h-BN (P6_3/mmc), defect pair of an oxygen substitutional on nitrogen and an oxygen substitutional on nitrogen, at the measured lattice, charge +1, spin 1/2, about Cs symmetry, nucleus: B with 1 N at 1.46 Å and 2 O at 1.56 Å, with the most spin by r2SCAN on HSE06 geometries (remark: in a test radical the isotropic part was over 25% off the all-electron value) -> isotropic ¹¹B hyperfine coupling a 561 MHz, axial ¹¹B hyperfine coupling b (A∥ = a + 2b) 39.1 MHz